Simulation summary

formula & symmetry & method & other spins edge below the valence band top [eV] & other spins edge above the conduction band bottom [eV] \\
\hline
CeCaNaBr$_6$ & #163 & r²SCAN+U & 1.23 & 0.83 \\
YCeH$_2$I$_4$ & #187 & r²SCAN+rVV10 & 1.35 & 0.67 \\
C$_4$H$_{10}$Cl$_4$O$_2$W & #9 & r²SCAN+rVV10 & 2.53 & 0.73 \\
Li2WF6 & P42/mnm & r²SCAN+U & 3.57 & 0.98 \\